Calculated properties

Calculations on Ga₄AlBN₆ (#146) (4 GPa) with PET-OMAD-S (machine-learned potential) yield a volume of 10.0 Å³/atom. Calculations on ReRh₂ (#63) (2.5 GPa) with PET-OMat-S (machine-learned potential) yield a lowest optical phonon at the zone centre (negative if imaginary) of 91.66 cm⁻¹. Calculations on Ba₃Mg₂As₄ (#12) (6 GPa) with r²SCAN yield a lattice constant a of 16.59 Å, a lattice constant b of 4.437 Å, a lattice constant c of 7.028 Å, a density of 5.270 g/cm³, a mean distance to the nearest neighbour of 2.776 Å and a shortest distance from Ba to its first shell of neighbours of 3.194 Å. Calculations on BaMg2N2 (P-3m1) with r²SCAN (remark: without LO-TO splitting) yield a highest zone-center phonon of 501 cm-1. With SevenNet-0 (machine-learned potential), we obtain for NiPd₂In₃ (#164) a formation energy of -0.37 eV/atom. With HSE06, we obtain for Mg₂ScCu (#139) a density of states within about 0.2 eV of the Fermi level of 0.583 states/eV per atom. With PET-OMAD-S (machine-learned potential), we obtain for Pb₃Cd₂S₅ (#166) (remark: without LO-TO splitting) a highest zone-center phonon of 252 cm-1. With GW (G₀W₀@PBE), we obtain for BaNiF₆ (#148) a computed smallest direct gap of 4.474 eV. Calculations on Ba₆SrCa₂Zn₃ (#35) with PET-MAD-S 1.6 (machine-learned potential) yield a lowest optical phonon at the zone centre (negative if imaginary) of 37.24 cm⁻¹. With HSE06+D3(BJ), we obtain for 1T-TiS₂ (#164) (under +1.2% shear between [11̄00] and [112̄0]) a computed smallest direct gap of 0.987 eV, an energy relative to the unstrained cell of 0.577 meV/atom and a shear stress of 0.857 GPa. With PBEsol, we obtain for ordered Hf₀.₅Ti₀.₅B₂ (#191) (m/n superlattice, m = 1, n = 1) (remark: doubtful: two programs disagree under PBEsol) a resistivity from phonons at 300 K (in the basal plane) of 5.052 μΩ cm, a resistivity from phonons at 300 K (along c) of 7.624 μΩ cm and an electron-phonon coupling constant λ of 0.112. Calculations on HfNbTi₂N₄ (#65) with HISS yield a computed band gap of 0.00 eV. With r²SCAN, we obtain for HfGe (#194) (NiAs-type starting geometry) a density of states within about 0.2 eV of the Fermi level of 0.318 states/eV per atom, a mean Fermi velocity of 5.286 10⁵ m/s, a Drude plasma energy (mean over directions) of 3.532 eV, a Drude plasma energy (in the basal plane) of 3.532 eV, a Drude plasma energy (along c) of 3.532 eV and a resistivity times mean free path, ρλ (mean over directions) of 23.83 10⁻¹⁶ Ω m². With rVV10, we obtain for WMo₂O₈ (#164) ((0001) biaxial strain, ε_∥ = +3%, ε_⊥ = 0) (remark: without LO-TO splitting) a highest zone-center phonon of 910 cm-1. Calculations on ZrSnSe₂Te₂ (#156) with rVV10 (remark: without LO-TO splitting) yield a highest zone-center phonon of 214 cm-1. Calculations on HfSn₂S₆ (#148) (2 GPa) with rVV10 yield a lowest optical phonon at the zone centre (negative if imaginary) of 17.21 cm⁻¹. Calculations on SrPbMgO₂ICl (#8) with PBEsol yield a lowest optical phonon at the zone centre (negative if imaginary) of 58.39 cm⁻¹, a mean electronic relative permittivity of 4.421 and a long-wavelength refractive index (mean over directions) of 2.103. With LDA, we obtain for orthorhombic perovskite YInO₃ a computed smallest direct gap of 2.812 eV. With PET-OMAD-S+D3(BJ) (machine-learned potential), we obtain for ordered Al₀.₅Ga₀.₅N (#123) (m/n superlattice, m = 3, n = 3) a volume of 8.7 Å³/atom. With optB88-vdW, we obtain for PtNi₂Ga (#123) a density of states within about 0.2 eV of the Fermi level of 0.909 states/eV per atom, a mean Fermi velocity of 2.493 10⁵ m/s, a spin polarisation near the Fermi level of -35.39 % and a largest spin moment on one atom of 0.314 μB. With r²SCAN, we obtain for Ba2CaSe3 (P-3m1) an electron effective mass of 0.42 m_e. With AM05, we obtain for BaIrNiAs₂ (#119) a density of states within about 0.2 eV of the Fermi level of 0.900 states/eV per atom. With r²SCAN+D4, we obtain for BaCa₂I₅Br (#8) (remark: doubtful: it includes the strain energy of another functional's geometry) an energy of mixing from BaCa2Br6 and BaCa2I6 in the P-31m structure of 1.419 meV/atom. With r²SCAN+D3(BJ)-ATM, we obtain for Ba₂Sn₃O₈ (#12) (-0.75% (001) biaxial strain) a computed smallest direct gap of 3.445 eV.